Cr₃FeO₆ [R3], (0001) plane strained biaxially by -1%
functional: rigid-ion Morse (force field)
strain energy: 2.417 meV atom⁻¹
half-trace of the in-plane stress tensor (compression negative): -4.063 GPa

BaSrNb2O6 [P4/mmm]
functional: PBEsol
remark: doubtful: it includes the strain energy of another functional's geometry
formation energy per atom: -2.9 eV atom⁻¹

K₂AgBi [Cmcm], +0.75% [100] uniaxial strain
functional: PET-OMAD-S (machine-learned potential)
strain energy: 0.198 meV atom⁻¹
uniaxial stress σ (positive in tension): 0.239 GPa

Fe3Co [Cmmm], +1.5% uniaxial strain along [001], other dimensions held
functional: LDA
DOS near EF (about ±0.2 eV): 1.297 states/eV per atom
average Fermi velocity: 2.746 10⁵ m/s
spin polarization near the Fermi level: -6.87 %
largest atomic spin magnetic moment: 2.172 Bohr magnetons
strain energy: 2.224 meV atom⁻¹
uniaxial stress σ (positive in tension): 5.275 GPa